DFT results

Formula; Symmetry; System; Method; Remark; Mean outward shift of the defect site's first shell of neighbours [Å]; Largest shift of a host atom [Å]
orthorhombic Rh5W3; Amm2; neutral Vac_W (site 2 of 3), 32-atom host supercell; r2SCAN; -; -0.030; 0.071
full-Heusler AuBa2Sb; -; neutral Au_Sb, 32-atom host supercell; r2SCAN; -; -0.022; 0.184
orthorhombic Ag3Ba5; Fmmm; neutral Vac_Ag (site 1 of 3), 32-atom host supercell; r2SCAN; -; 0.078; 0.140
tetragonal Al3TiSc12; P4/mmm; neutral Ti_Al (site 2 of 2), 32-atom host supercell; r2SCAN; -; -0.010; 0.049
hexagonal Mo3NbC2N2; P-6m2; neutral Vac_Mo (next to 3 C and 3 N), 32-atom host supercell; r2SCAN; -; 0.035; 0.139
In5Ga3P4As4; Cm; neutral Ga-on-In antisite (site 2 of 5), 32-atom cell; r2SCAN; -; -0.131; 0.177
monoclinic ordered In0.2Ga0.8N; Cm; neutral Vac_Ga (site 1 of 4), 30-atom host supercell; r2SCAN; -; 0.225; 0.280
tetragonal MnLaGe; P4/nmm; neutral Mn_La, 24-atom host supercell; PBEsol; -; -0.083; 0.282
tetragonal MnRbSe2; I-4m2; neutral Vac_Rb, 36-atom host supercell; PBEsol; -; 0.032; 0.194
Mg4IrRhSn2; P-6m2; neutral Rh-on-Mg antisite (next to 1 Ir, 4 Mg, 3 Rh and 3 Sn), 32-atom cell; r2SCAN; -; -0.134; 0.467
LiBa3Nb2O9; P-3m1; neutral O vacancy (next to 2 Nb), 45-atom cell; r2SCAN; -; 0.192; 0.504
orthorhombic VRbSe2; Fddd; neutral Va_V (site 1 of 2), 32-atom host supercell; PBEsol; -; 0.082; 0.191
tetragonal Pt9Fe2Cr; P4/mmm; neutral Vac_Fe, 48-atom host supercell; r2SCAN; not the ground state; -0.009; 0.045
Y2FeC4; Ibam; neutral Fe-on-Y antisite, 28-atom cell; PBEsol; -; -0.054; 0.212
hexagonal Mo3NbSe8; P-6m2; neutral Vac_Mo (site 1 of 2), 36-atom host supercell; r2SCAN+D3(BJ); -; 0.044; 0.083
cubic AlCo2Hf; Fm-3m; neutral Vac_Hf, 32-atom host supercell; r2SCAN; -; -0.091; 0.091